Calculated properties

According to DFT-r2SCAN, K5InSn3 (space group P21/m) has a volume of 41 Å³ per atom. According to DFT-r2SCAN, MoKCl4 (space group R3, No. 146) has a volume of 29 Å³ per atom. At the r2SCAN+rVV10 level, Sn2BF6Cl (space group C2/m, No. 12) shows a volume of 16 Å³ per atom. According to DFT-r2SCAN, Rb2Pd3Se4 (space group Fmmm) has a volume of 27 Å³ per atom. According to DFT-r2SCAN, PdWNb2 (space group Cmmm, No. 65) has a volume of 16 Å³ per atom. According to DFT-r2SCAN, Ir2FeMn (space group P4/mmm, No. 123) has a volume of 14 Å³ per atom. According to r2SCAN+rVV10, CdI2-type titanium dichloride has a volume of 22 Å³ per atom. According to DFT-PBE, Co2NbZr3 (space group Fmm2, No. 42) has a volume of 18 Å³ per atom. At the DFT-PBE level, CsNbN2 (space group I-42d) shows a volume of 22 Å³ per atom. According to r2SCAN+rVV10, Be2CaAs2 (space group P-3m1, No. 164) has a volume of 17 Å³ per atom. At the r2SCAN+rVV10 level, NaAg3Te (space group P-3) shows a volume of 24 Å³ per atom. According to DFT-r2SCAN, Cu5Ba3O10 (space group P-1, No. 2) has a volume of 15 Å³ per atom. According to DFT-PBE, PtSbTe (space group P2_13, No. 198) has a volume of 24 Å³ per atom. At the r2SCAN+rVV10 level, CrMnN2 (space group I-42d, No. 122) shows a volume of 11 Å³ per atom. At the DFT-PBE level, V4SiSb2 (space group I4/mcm, No. 140) shows a volume of 16 Å³ per atom. According to r2SCAN+rVV10, Rb2GeI2Cl4 (space group I4/mmm, No. 139) has a volume of 31 Å³ per atom.